{"compound": "AgPtRhO4", "space_group": "Imma", "method": "DFT-r2SCAN", "mass-specific isochoric heat capacity at 298 K [J g⁻¹ K⁻¹]": 0.279}
{"compound": "CoVO3", "space_group": "P-1", "method": "r2SCAN+U", "mass-specific isochoric heat capacity at 298 K [J g⁻¹ K⁻¹]": 0.597}
{"compound": "CaTiO3", "space_group": "P21/c", "method": "DFT-r2SCAN", "mass-specific isochoric heat capacity at 298 K [J g⁻¹ K⁻¹]": 0.694}
{"compound": "Al2(SeO4)3", "space_group": "R-3", "method": "DFT-r2SCAN", "mass-specific isochoric heat capacity at 298 K [J g⁻¹ K⁻¹]": 0.600}